DFT results

r2SCAN predicts that Bi2Nb3S6 (space group P63/mcm) has a √⟨u_c²⟩ of Bi at 298 K of 0.099 Å, a root mean square atomic displacement (Bi, ⊥ c, 298 K) of 0.120 Å, a √⟨u_c²⟩ of Nb at 298 K of 0.071 Å, a root mean square atomic displacement (Nb, ⊥ c, 298 K) of 0.069 Å, a √⟨u_c²⟩ of S at 298 K of 0.077 Å and a root mean square atomic displacement (S, ⊥ c, 298 K) of 0.079 Å.